Simulation summary

## Al3CoNb3Ge2 (space group #189)
r2SCAN results
mean interband ε2 from 800 to 2500 nm: 40

## Zn5MgCa6 (space group #65)
r2SCAN results
remark: metallic, and in good metals electrons carry most of the heat
bulk over shear modulus: 1.54
longitudinal sound speed: 4.45 km/s
transverse sound speed: 2.62 km/s
mean sound speed: 2.91 km/s
Debye temperature: 294 K
minimum lattice thermal conductivity: 0.62 W/(m K)